Q: What does DFT-PBEsol give for Ni [Fm-3m] (in shear on (001) along [100], other stresses relaxed)?
A: The bond length d of the most stretched Ni–Ni pair at a shear strain of 14% is 2.714 angstrom.